DFT results

Ge(110)-H surface (one H on each top Ge atom) at an adsorbed HCl coverage of 2.9 per nm², in-plane supercell area: 1.36 nm2
functional: r²SCAN+rVV10
remark: a rebuilt layer, which a real surface needn't reach; from a provisional projection
ICOHP(Cl-Ge), mean for added Cl bonded to 1 Ge: -5.94 eV
⟨ICOBI⟩(Cl–Ge), added Cl, CN_Ge = 1: 0.84